Calculated properties

scalar-relativistic ωB97M-V run on an isolated pair of neutral Xe and La atoms, lowest electronic state found, relative to the separate atoms (remark: not checked against measurements) finished: interatomic potential energy U(r) at r = 2.4 Å = 3.342 eV, interatomic potential energy U(r) at r = 2.6 Å = 1.599 eV, interatomic potential energy U(r) at r = 2.8 Å = 0.729 eV, interatomic potential energy U(r) at r = 3 Å = 0.317 eV, interatomic potential energy U(r) at r = 3.25 Å = 0.109 eV, interatomic potential energy U(r) at r = 3.5 Å = 0.039 eV
scalar-relativistic Hartree-Fock run on an isolated pair of neutral F and Cs atoms, lowest electronic state found, relative to the separate atoms (remark: not checked against measurements) finished: interatomic potential energy U(r) at r = 1.8 Å = -0.537 eV, interatomic potential energy U(r) at r = 2 Å = -2.339 eV
scalar-relativistic MP2 run on neutral Pd atom interacting with a neutral I atom in vacuum, lowest state found, referenced to the free atoms (remark: not checked against measurements) finished: interatomic potential energy U(r) at r = 1 Å = 275.6 eV, interatomic potential energy U(r) at r = 1.1 Å = 174.8 eV, interatomic potential energy U(r) at r = 1.2 Å = 110.6 eV, interatomic potential energy U(r) at r = 1.3 Å = 70.20 eV, interatomic potential energy U(r) at r = 1.4 Å = 43.88 eV, interatomic potential energy U(r) at r = 1.5 Å = 27.05 eV
scalar-relativistic r2SCAN run on neutral Nb atom interacting with a neutral W atom in vacuum, lowest state found, referenced to the free atoms (remark: not checked against measurements) finished: interatomic potential energy U(r) at r = 0.35 Å = 10177.8 eV, interatomic potential energy U(r) at r = 0.4 Å = 6980.3 eV, interatomic potential energy U(r) at r = 0.45 Å = 4892.5 eV, interatomic potential energy U(r) at r = 0.5 Å = 3445.6 eV, interatomic potential energy U(r) at r = 0.6 Å = 1814.9 eV, interatomic potential energy U(r) at r = 0.7 Å = 1032.9 eV
scalar-relativistic LDA run on neutral Fe atom interacting with a neutral In atom in vacuum, lowest state found, referenced to the free atoms (remark: not checked against measurements) finished: interatomic potential energy U(r) at r = 0.3 Å = 8089.8 eV, interatomic potential energy U(r) at r = 0.35 Å = 5445.5 eV, interatomic potential energy U(r) at r = 0.4 Å = 3794.4 eV, interatomic potential energy U(r) at r = 0.45 Å = 2735.5 eV, interatomic potential energy U(r) at r = 0.5 Å = 2001.0 eV, interatomic potential energy U(r) at r = 0.6 Å = 1058.5 eV
scalar-relativistic CCSD(T) run on neutral Ni atom interacting with a neutral Hf atom in vacuum, lowest state found, referenced to the free atoms (remark: not checked against measurements; lacks spin-orbit coupling, which matters here) finished: interatomic potential energy U(r) at r = 1 Å = 128.4 eV, interatomic potential energy U(r) at r = 1.1 Å = 75.74 eV, interatomic potential energy U(r) at r = 1.2 Å = 44.24 eV, interatomic potential energy U(r) at r = 1.3 Å = 25.33 eV, interatomic potential energy U(r) at r = 1.4 Å = 13.85 eV, interatomic potential energy U(r) at r = 1.6 Å = 2.956 eV
scalar-relativistic r2SCAN run on an isolated pair of neutral Ti and Ag atoms, lowest electronic state found, relative to the separate atoms (remark: not checked against measurements) finished: interatomic potential energy U(r) at r = 0.6 Å = 993.0 eV, interatomic potential energy U(r) at r = 0.7 Å = 557.8 eV, interatomic potential energy U(r) at r = 0.8 Å = 325.1 eV
scalar-relativistic r2SCAN run on neutral Na atom interacting with a neutral Cl atom in vacuum, lowest state found, referenced to the free atoms (remark: not checked against measurements) finished: interatomic potential energy U(r) at r = 0.125 Å = 9576.7 eV, interatomic potential energy U(r) at r = 0.15 Å = 7047.5 eV, interatomic potential energy U(r) at r = 0.2 Å = 4130.7 eV, interatomic potential energy U(r) at r = 0.25 Å = 2595.6 eV, interatomic potential energy U(r) at r = 0.3 Å = 1733.1 eV, interatomic potential energy U(r) at r = 0.35 Å = 1222.2 eV
scalar-relativistic MP2 run on neutral In atom interacting with a neutral Xe atom in vacuum, lowest state found, referenced to the free atoms (remark: not checked against measurements) finished: interatomic potential energy U(r) at r = 0.45 Å = 4880.8 eV, interatomic potential energy U(r) at r = 0.5 Å = 3617.2 eV, interatomic potential energy U(r) at r = 0.7 Å = 1206.4 eV, interatomic potential energy U(r) at r = 0.9 Å = 488.8 eV, interatomic potential energy U(r) at r = 1 Å = 312.6 eV, interatomic potential energy U(r) at r = 1.1 Å = 202.5 eV
scalar-relativistic LDA run on neutral Pt atom interacting with a neutral Hg atom in vacuum, lowest state found, referenced to the free atoms (remark: not checked against measurements; lacks spin-orbit coupling, which matters here) finished: interatomic potential energy U(r) at r = 2 Å = 1.426 eV, interatomic potential energy U(r) at r = 2.2 Å = -0.955 eV, interatomic potential energy U(r) at r = 2.4 Å = -1.571 eV
scalar-relativistic LDA run on neutral Ag atom interacting with a neutral Hg atom in vacuum, lowest state found, referenced to the free atoms (remark: not checked against measurements) finished: interatomic potential energy U(r) at r = 2.6 Å = -0.682 eV
scalar-relativistic CCSD(T) run on neutral N atom interacting with a neutral Co atom in vacuum, lowest state found, referenced to the free atoms (remark: not checked against measurements) finished: interatomic potential energy U(r) at r = 1 Å = 15.98 eV, interatomic potential energy U(r) at r = 1.1 Å = 7.550 eV, interatomic potential energy U(r) at r = 1.2 Å = 2.551 eV, interatomic potential energy U(r) at r = 1.3 Å = -0.230 eV, interatomic potential energy U(r) at r = 1.4 Å = -1.561 eV
scalar-relativistic CCSD(T) run on neutral Pd atom interacting with a neutral Xe atom in vacuum, lowest state found, referenced to the free atoms (remark: not checked against measurements; less sure, as one determinant describes the pair poorly) finished: interatomic potential energy U(r) at r = 0.8 Å = 697.3 eV, interatomic potential energy U(r) at r = 0.9 Å = 445.9 eV
scalar-relativistic r2SCAN run on neutral Li atom interacting with a neutral Cl atom in vacuum, lowest state found, referenced to the free atoms (remark: not checked against measurements) finished: interatomic potential energy U(r) at r = 0.6 Å = 97.34 eV, interatomic potential energy U(r) at r = 0.7 Å = 61.57 eV, interatomic potential energy U(r) at r = 0.8 Å = 41.85 eV, interatomic potential energy U(r) at r = 0.9 Å = 29.30 eV, interatomic potential energy U(r) at r = 1 Å = 19.66 eV, interatomic potential energy U(r) at r = 1.1 Å = 12.09 eV
scalar-relativistic Hartree-Fock run on neutral P atom interacting with a neutral Ga atom in vacuum, lowest state found, referenced to the free atoms (remark: not checked against measurements) finished: interatomic potential energy U(r) at r = 1.1 Å = 45.94 eV, interatomic potential energy U(r) at r = 1.2 Å = 30.96 eV, interatomic potential energy U(r) at r = 1.3 Å = 20.82 eV, interatomic potential energy U(r) at r = 1.4 Å = 13.83 eV, interatomic potential energy U(r) at r = 1.5 Å = 9.033 eV, interatomic potential energy U(r) at r = 1.6 Å = 5.810 eV
scalar-relativistic LDA run on neutral Ar atom interacting with a neutral Ti atom in vacuum, lowest state found, referenced to the free atoms (remark: not checked against measurements) finished: interatomic potential energy U(r) at r = 0.5 Å = 852.1 eV, interatomic potential energy U(r) at r = 0.6 Å = 511.8 eV, interatomic potential energy U(r) at r = 0.7 Å = 317.4 eV, interatomic potential energy U(r) at r = 0.8 Å = 193.3 eV, interatomic potential energy U(r) at r = 0.9 Å = 119.4 eV, interatomic potential energy U(r) at r = 1 Å = 78.39 eV
scalar-relativistic MP2 run on neutral Ti atom interacting with a neutral I atom in vacuum, lowest state found, referenced to the free atoms (remark: not checked against measurements) finished: interatomic potential energy U(r) at r = 1.5 Å = 24.46 eV, interatomic potential energy U(r) at r = 1.6 Å = 15.47 eV, interatomic potential energy U(r) at r = 2.2 Å = -1.832 eV, interatomic potential energy U(r) at r = 2.4 Å = -2.876 eV
scalar-relativistic r2SCAN run on neutral Kr atom interacting with a neutral Sb atom in vacuum, lowest state found, referenced to the free atoms (remark: not checked against measurements) finished: interatomic potential energy U(r) at r = 0.3 Å = 10824.8 eV, interatomic potential energy U(r) at r = 0.35 Å = 7393.4 eV, interatomic potential energy U(r) at r = 0.4 Å = 5175.9 eV, interatomic potential energy U(r) at r = 0.45 Å = 3656.5 eV, interatomic potential energy U(r) at r = 0.5 Å = 2668.5 eV, interatomic potential energy U(r) at r = 0.6 Å = 1534.5 eV
scalar-relativistic ωB97M-V run on neutral Cd atom interacting with a neutral Ir atom in vacuum, lowest state found, referenced to the free atoms (remark: not checked against measurements) finished: interatomic potential energy U(r) at r = 0.4 Å = 8181.1 eV, interatomic potential energy U(r) at r = 0.45 Å = 5669.3 eV, interatomic potential energy U(r) at r = 0.5 Å = 4050.0 eV, interatomic potential energy U(r) at r = 0.6 Å = 2218.7 eV, interatomic potential energy U(r) at r = 0.7 Å = 1272.3 eV, interatomic potential energy U(r) at r = 0.8 Å = 744.7 eV
scalar-relativistic ωB97M-V run on neutral P atom interacting with a neutral Lu atom in vacuum, lowest state found, referenced to the free atoms (remark: not checked against measurements) finished: interatomic potential energy U(r) at r = 0.25 Å = 9973.3 eV, interatomic potential energy U(r) at r = 0.3 Å = 6318.2 eV, interatomic potential energy U(r) at r = 0.35 Å = 4214.6 eV, interatomic potential energy U(r) at r = 0.4 Å = 2928.2 eV, interatomic potential energy U(r) at r = 0.45 Å = 2085.3 eV, interatomic potential energy U(r) at r = 0.5 Å = 1504.5 eV
scalar-relativistic LDA run on an isolated pair of neutral K and Tc atoms, lowest electronic state found, relative to the separate atoms (remark: not checked against measurements) finished: interatomic potential energy U(r) at r = 2 Å = 0.278 eV, interatomic potential energy U(r) at r = 2.2 Å = -0.313 eV, interatomic potential energy U(r) at r = 2.4 Å = -0.778 eV, interatomic potential energy U(r) at r = 2.6 Å = -1.102 eV
scalar-relativistic Hartree-Fock run on an isolated pair of neutral Tc and I atoms, lowest electronic state found, relative to the separate atoms (remark: not checked against measurements) finished: interatomic potential energy U(r) at r = 0.8 Å = 654.8 eV, interatomic potential energy U(r) at r = 0.9 Å = 418.7 eV, interatomic potential energy U(r) at r = 1 Å = 276.0 eV, interatomic potential energy U(r) at r = 1.1 Å = 184.5 eV, interatomic potential energy U(r) at r = 1.2 Å = 124.6 eV, interatomic potential energy U(r) at r = 1.3 Å = 84.48 eV
scalar-relativistic LDA run on an isolated pair of neutral Fe and Te atoms, lowest electronic state found, relative to the separate atoms (remark: not checked against measurements) finished: interatomic potential energy U(r) at r = 0.7 Å = 637.8 eV, interatomic potential energy U(r) at r = 0.8 Å = 391.8 eV, interatomic potential energy U(r) at r = 0.9 Å = 247.8 eV, interatomic potential energy U(r) at r = 1 Å = 157.8 eV, interatomic potential energy U(r) at r = 1.1 Å = 98.29 eV, interatomic potential energy U(r) at r = 1.2 Å = 61.70 eV
scalar-relativistic CCSD(T) run on neutral B atom interacting with a neutral P atom in vacuum, lowest state found, referenced to the free atoms (remark: not checked against measurements; less sure, as one determinant describes the pair poorly) finished: interatomic potential energy U(r) at r = 0.15 Å = 3018.4 eV